DFT results

GeSnTe2 (P4/mmm); TASK; calculated Eg 0.00 eV
C6H8N2 (P21/c), at 4.5 gigapascals; evGW0@r2SCAN; calculated Eg 5.00 eV
IrPtPd4Au2 (I4/mmm); vdW-DF-cx; calculated Eg 0.00 eV
In4BaAs2 (R-3m); DFT-HSE06; calculated Eg 0.00 eV
In2Al5P3Bi4 (R3m); DFT (LDA); calculated Eg 0.00 eV
PbTl2MoWO8 (R3m); DFT-HSE06; calculated Eg 4.54 eV
Rh2NiAl4 (R-3m); r2SCAN+SOC; calculated Eg 0.00 eV
Cr7Pb (I4/mmm), using the Cr7Ga cell parameters; DFT-r2SCAN (remark: doubtful); calculated Eg 0.00 eV